Calculated properties

Q: What does PET-OMAD-S (machine-learned potential) give for MgZnTe2 (R3m)?
A: The lowest optical phonon frequency at Γ (imaginary shown as negative) is 38.40 cm⁻¹.